Compound; Space group; System; Theory; Diagonal element of the isotropic on-site force-constant matrix of Na [eV/Å²]
zinc blende indium phosphide; F-43m; Na at an interstitial site (Na_i), charge +1; DFT (PBEsol); 5.4